{"formula": "SnHgAg₂S₂Se₂", "sg": "C2", "xc": "PET-OMat-S (machine-learned potential)", "shear modulus (Hill average) [GPa]": 14.24, "Young's modulus (Hill average) [GPa]": 38.64, "highest zone-centre vibration of the computed cell [cm⁻¹]": 298.4, "energy relative to the Fmm2 order [meV/atom]": 0.157, "Poisson's ratio (Hill average)": 0.357, "longitudinal speed of sound in a polycrystal [km/s]": 3.325}
{"formula": "GaAu₂Mg₂", "sg": "Immm", "xc": "LDA (VWN)", "density of states within about 0.2 eV of the Fermi level [states/eV per atom]": 0.286}
{"formula": "CaGe2P2", "sg": "R-3m", "case": "+1.6% biaxial strain in the (0001) plane, other dimensions held", "xc": "LDA", "calculated band gap [eV]": 0.0}
{"formula": "Al₃Ni₄Ti", "sg": "I4/mmm", "xc": "MACE-MPA-0 (machine-learned potential)", "bulk modulus [GPa]": 165}